Within ωB97X-D3(BJ), the transition state of the gas-phase reaction SiCl3(CH2CH2CH3) + cyclo[NHSiH2NHSiH2] → SiCl2(CH2CH2CH3)(NHSiH2NHSiH2Cl) (singlet path; second reactant: a molecular model of a silazane ring of two Si; surface modeled: silicon nitride) is found to have an imaginary frequency magnitude of 53 cm-1 and a Hirshfeld charge of the first reactant fragment of -0.18 e.
Within ωB97X-D3(BJ), the IrF6 + BCl3 → IrClF5 + BCl2F TS (ligand exchange, gas phase) (quartet path, step 2 of 2) is found to have an imaginary frequency magnitude of 147 cm-1, a length of the extra fluorine-boron bond connecting the two reaction partners of 1.55 Å, a Mayer bond order of the additional F–B bond between the two reactants of 0.70, a Hirshfeld charge of the first reactant fragment of 0.02 e and an excess of spin-up over spin-down electrons on the first reactant's atoms of 1.97.